## tetragonal Zr2Mg [I4/mmm], at the lattice parameters of Zr2Cd
HSE06 hybrid DFT results
theoretical VBM–CBM gap: 0.00 eV

## orthorhombic Sr2CdBi2 [Cmc21], at the lattice parameters of Sr2MgBi2
r2SCAN0 results
theoretical VBM–CBM gap: 1.24 eV

## Rb2NiBr5 [I4mm]
HSE06 hybrid DFT results
theoretical VBM–CBM gap: 1.05 eV

## tetragonal Ti2NbSb [P4/mmm]
r2SCAN meta-GGA results
theoretical VBM–CBM gap: 0.00 eV